First-principles data

Crystal  Symmetry  System  Method  Result
hexagonal BaMgCd  P-6m2  using the BaMgAg cell parameters  HSE  density of states within about 0.2 eV of the Fermi level 0.883 states/eV per atom; mean Fermi velocity 4.707 10⁵ m/s
tetragonal Mg4Zn3O7  I4/mmm  (001) plane strained biaxially by -4.5%, remaining dimensions unchanged  HSE  theoretical smallest direct gap 5.199 eV
B20 RuSi  -  uniaxial strain ε = -1% along [110]  PET-MAD-S 1.6 (machine-learned potential)  volume 13 Å³/atom
AuCuSc2Te4  I-42m  -  PET-OMAD-S+D3(BJ) (machine-learned potential)  formation energy -0.4 eV/atom